Zn2SnS4 (I-4) was studied in LDA, where its E_form equals -0.7 eV atom⁻¹.

Within PBEsol, CuRh4Ti5 (No. 123) is found to have an average volume per atom of 14 Å³/atom.